Simulation summary

| formula | symmetry | theory | result |
|---|---|---|---|
| Zn5AuPt4 | #123 | DFT-r2SCAN | ε_2^inter(3 eV) 10; ε_2^inter(5 eV) 6.4 |
| Bi2Ca4Te | #122 | DFT-HSE06 | calculated E_gap 1.7 eV |
| Ag3NiBr2F6 | C2/m | DFT-HSE06 | calculated E_g^dir 0.88 eV |
| Mo3CoPtN | P213 | DFT-r2SCAN | absolute value of eQV_zz/h at the cobalt nucleus 8.44 MHz; highest-frequency Co NQR line 1.81 MHz; electric field gradient (EFG) V_zz at nitrogen nuclei 0.34 ×10²¹ V/m²; η_Q(N) 0.00; absolute value of eQV_zz/h at the nitrogen nucleus 0.167 MHz; highest-frequency N NQR line 0.125 MHz |
| EuCaH2I2 | #99 | r2SCAN+rVV10 | enthalpy of formation -1.3 eV atom⁻¹ |
| W3PaCs2O12 | #166 | DFT-r2SCAN | average volume per atom 16 Å3/atom |
| InAu8Ag4 | #25 | DFT-r2SCAN | electronic density of states at the Fermi level N(E_F) 0.27 per eV per atom |
| AgPd3La2As4 | #115 | DFT-r2SCAN | average Bader charge of La 1.66 e; average Bader charge of Pd -0.45 e; average Bader charge of Ag -0.06 e; average Bader charge of As -0.48 e |
| InAuHf4 | #123 | DFT-r2SCAN | unscreened intraband plasma energy 3.07 eV; unscreened plasma energy (minimum over polarisation directions) 3.00 eV; lowest plasmon excitation energy 14.80 eV; solar absorptance of an opaque sample 45 %; visible light transmittance of a 10 nm film 18 %; hyperbolic window width 0.00 eV |
| (C4H6O4)(CH4N2S)2 | P-1 | r2SCAN+rVV10 | electric field gradient (EFG) V_zz at sulfur nuclei 21.6 ×10²¹ V/m²; η_Q(S) 0.37; absolute value of eQV_zz/h at the sulfur nucleus 36.3 MHz; highest-frequency S NQR line 18.6 MHz |
| YHfRh2 | P4/mmm | DFT-r2SCAN | ε_2^inter(3 eV) 9.1; ε_2^inter(5 eV) 12 |
| In2IrRhMg4 | #187 | DFT-r2SCAN | hyperbolic window width 0.00 eV; average imaginary part of the interband relative permittivity (800–2500 nm) 26 |
| U4CoGa12 | Im-3m | DFT-r2SCAN | average volume per atom 18 Å3/atom |
| Zr3Al2 | P4/mbm | DFT-r2SCAN | ε_2^inter(0.5 eV) 52; ε_2^inter(0.75 eV) 29; ε_2^inter(1 eV) 21; ε_2^inter(1.25 eV) 15; ε_2^inter(1.5 eV) 12; ε_2^inter(2 eV) 12 |
| RhNi4Cr | #2 | DFT-r2SCAN | average volume per atom 12 Å3/atom |
| GaZn6Mg | #25 | DFT-r2SCAN | electronic density of states at the Fermi level N(E_F) 0.24 per eV per atom |
| TaV2Pd8 | C2/m | DFT-r2SCAN | Ta 5d partial density of states at the Fermi level per eV per Ta atom 0.75; V 3d partial density of states at the Fermi level per eV per V atom 1.67; Pd 4d partial density of states at the Fermi level per eV per Pd atom 0.33 |
| Cu4Ni | #166 | DFT-r2SCAN | average Bader charge of Ni -0.05 e; average Bader charge of Cu 0.01 e |
| C16H6F4N4 | #14 | r2SCAN+rVV10 | average atomic basin volume of carbon from Bader analysis 10.2 Å³; average atomic basin volume of hydrogen from Bader analysis 4.7 Å³; average atomic basin volume of nitrogen from Bader analysis 13.8 Å³; average atomic basin volume of fluorine from Bader analysis 14.6 Å³ |
| Ca2PdIn8 | P4/mmm | DFT-r2SCAN | enthalpy of formation -0.4 eV atom⁻¹ |
| MgZr3Ti2 | P4/mmm | DFT-r2SCAN | electric field gradient (EFG) V_zz at magnesium nuclei -1.62 ×10²¹ V/m²; η_Q(Mg) 0.00; absolute value of eQV_zz/h at the magnesium nucleus 7.80 MHz; highest-frequency Mg NQR line 2.34 MHz; electric field gradient (EFG) V_zz at titanium nuclei 0.43 ×10²¹ V/m²; η_Q(Ti) 0.00 |
| KCaF3 | Pm-3m | DFT-r2SCAN | electron effective mass 0.57 m₀ |
| CdCu2Pr2 | #12 | DFT-r2SCAN | electric field gradient (EFG) V_zz at copper nuclei 5.34 ×10²¹ V/m²; η_Q(Cu) 0.16; absolute value of eQV_zz/h at the copper nucleus 28.4 MHz; highest-frequency Cu NQR line 14.3 MHz; electric field gradient (EFG) V_zz at cadmium nuclei -7.87 ×10²¹ V/m²; η_Q(Cd) 0.69 |
| C16H8Cl2CuN2O4 | #4 | r2SCAN+rVV10 | magnetic moment per atom 0.0 μB/atom |